Calculated properties

C6H5O7PSSn2 [P-1]
functional: r2SCAN+rVV10
in-plane conduction-band effective mass: 2.5 m_0
m*_DOS (electrons): 5.2 m_0
effective DOS N_c (T = 300 K): 3e+20 per cm³
energy separation between the two lowest conduction bands: 0.12 eV
effective mass of a hole (m*_h): 4.0 m_0
hole effective mass parallel to the layers: 3.4 m_0

AgAs15 [P-1]
functional: r2SCAN+rVV10
in-plane conduction-band effective mass: 0.41 m_0
m*_DOS (electrons): 0.67 m_0
effective DOS N_c (T = 300 K): 1.4e+19 per cm³
energy separation between the two lowest conduction bands: 0.27 eV
effective mass of a hole (m*_h): 0.41 m_0
hole effective mass parallel to the layers: 0.30 m_0

PbSO4 [Pnma]
functional: DFT (r2SCAN)
in-plane conduction-band effective mass: 1.2 m_0
m*_DOS (electrons): 3.1 m_0
effective DOS N_c (T = 300 K): 1.4e+20 per cm³
energy separation between the two lowest conduction bands: 0.00 eV
effective mass of a hole (m*_h): 2.3 m_0
hole effective mass parallel to the layers: 2.4 m_0

CrIn2F5 [P-1]
functional: r2SCAN+U
in-plane conduction-band effective mass: 1.2 m_0
m*_DOS (electrons): 1.6 m_0
effective DOS N_c (T = 300 K): 5e+19 per cm³
E(next same-spin CB) − E(lowest CB): 0.28 eV
energy separation to the opposite-spin conduction band minimum: 0.70 eV
effective mass of a hole (m*_h): 0.68 m_0

ZrSiTe4 [Cmc21]
functional: r2SCAN+rVV10
in-plane conduction-band effective mass: 0.43 m_0
m*_DOS (electrons): 0.80 m_0
effective DOS N_c (T = 300 K): 1.8e+19 per cm³
energy separation between the two lowest conduction bands: 0.00 eV
effective mass of a hole (m*_h): 0.58 m_0
hole effective mass parallel to the layers: 0.56 m_0

Nd(HSeO3)(SeO3)·2H2O [P212121]
functional: r2SCAN+rVV10
in-plane conduction-band effective mass: 3.7 m_0
m*_DOS (electrons): 4.9 m_0
effective DOS N_c (T = 300 K): 2.7e+20 per cm³
energy separation between the two lowest conduction bands: 0.00 eV
effective mass of a hole (m*_h): 8.4 m_0
hole effective mass parallel to the layers: 6.1 m_0

InMnCl3 [C2/m]
functional: r2SCAN+U+rVV10
in-plane conduction-band effective mass: 0.68 m_0
m*_DOS (electrons): 3.6 m_0
effective DOS N_c (T = 300 K): 1.7e+20 per cm³
E(next same-spin CB) − E(lowest CB): 0.00 eV
effective mass of a hole (m*_h): 4.5 m_0
hole effective mass parallel to the layers: 3.5 m_0

Mg(HSO4)2·H2O [P21/c]
functional: r2SCAN+rVV10
in-plane conduction-band effective mass: 0.53 m_0
m*_DOS (electrons): 0.53 m_0
effective DOS N_c (T = 300 K): 9.8e+18 per cm³
energy separation between the two lowest conduction bands: 0.49 eV
effective mass of a hole (m*_h): 18 m_0
hole effective mass parallel to the layers: 12 m_0

NiCdCl4 [C2/m]
functional: r2SCAN+U+rVV10
in-plane conduction-band effective mass: 4.8 m_0
m*_DOS (electrons): 14 m_0
effective DOS N_c (T = 300 K): 1.2e+21 per cm³
E(next same-spin CB) − E(lowest CB): 0.03 eV
effective mass of a hole (m*_h): 2.8 m_0
hole effective mass parallel to the layers: 2.5 m_0

CuAsO4 [C2/m]
functional: r2SCAN+rVV10
in-plane conduction-band effective mass: 3.9 m_0
m*_DOS (electrons): 12 m_0
effective DOS N_c (T = 300 K): 1e+21 per cm³
energy separation between the two lowest conduction bands: 4.46 eV
effective mass of a hole (m*_h): 3.5 m_0
hole effective mass parallel to the layers: 2.7 m_0

SmYS2Cl2 [Pmm2]
functional: r2SCAN+rVV10
in-plane conduction-band effective mass: 1.0 m_0
m*_DOS (electrons): 1.3 m_0
effective DOS N_c (T = 300 K): 3.9e+19 per cm³
energy separation between the two lowest conduction bands: 0.19 eV
effective mass of a hole (m*_h): 0.55 m_0
hole effective mass parallel to the layers: 0.36 m_0

RbPaOBr4 [C2/m]
functional: r2SCAN+rVV10
in-plane conduction-band effective mass: 23 m_0
m*_DOS (electrons): 20 m_0
effective DOS N_c (T = 300 K): 2.3e+21 per cm³
energy separation between the two lowest conduction bands: 0.20 eV
effective mass of a hole (m*_h): 1.5 m_0
hole effective mass parallel to the layers: 1.2 m_0